As2 Ga1 In1 (#156)
functional: PBE0
calculated energy gap: 1.0 eV
observed: Ga0.5In0.5As (alloy, F-43m): band gap = 0.72 eV (polycrystal, 300 K, direct, n = 5e16 to 2.5e18 cm-3, photoconductivity)

Al1 N1 (#194)
functional: HSE06@PBE
calculated energy gap: 6.2 eV
observed: Al1 N1 (hexagonal): band gap = 6.2 eV (300 K, direct)

Al1 Ga1 N2 (#26)
functional: SCAN
calculated energy gap: 3.3 eV

spinel Ni3S4, under biaxial strain of -2.4% in the (001) plane, other dimensions fixed
functional: PBEsol
calculated energy gap: 0.0 eV

beta-Sn3N4
functional: PBE+D3
calculated energy gap: 0.0 eV
observed: Sn3N4 (γ, spinel, Fd-3m): band gap = 1.55 eV

Al3 As2 Sb1 (#119)
functional: HSEsol
calculated energy gap: 1.8 eV

Fe1 In1 Li2 O4 (#119), strained +3.6% in shear between [100] and [001]
functional: LDA
calculated energy gap: 0.0 eV

B3PAsSb (P3m1)
functional: HSE06
calculated energy gap: 1.1 eV

Ge1 O6 Si2 (#5), under biaxial strain of +1.5% in the (010) plane, other dimensions fixed
functional: HSE06@PBE
calculated energy gap: 6.2 eV

Al1 As1 In1 P1 (#156)
functional: LDA
calculated energy gap: 1.3 eV

Li1 O6 Rb1 Ta2 (#25), ε = +2% along [100], all other strain components zero
functional: PBE
calculated energy gap: 2.1 eV

Al1 Nb1 O6 Pb2 (#123), under biaxial strain of +3.6% in the (110) plane, other dimensions fixed
functional: PBE0@PBE
calculated energy gap: 3.3 eV